Computed values

crystal & space group & method & overall proportion of CBM spin polarization along one axis from r2SCAN [%] & valley splitting at the valence band maximum (r2SCAN) [meV] \\
\hline
RuBi$_{2}$Sb$_{2}$I$_{2}$ & Cm & r²SCAN with spin-orbit coupling & 65 & 99 \\